Computed values

Calculations on the (11-20) surface plane of IGZO (space group No. 160) (slab thickness = 8.2 Å) with PBE0+D3(BJ)-ATM yield an E_vac − E_CBM of 3.50 eV.